At the LDA+U level, SrPbHfTiO6 [I-4] (remark: doubtful) shows an electron effective mass m* of 0.81 m0. At the r²SCAN level, Ta$_2$O$_5$(010) surface [#65] (t$_{film}$ = 19.7 Å) shows an ionization energy of 5.87 eV.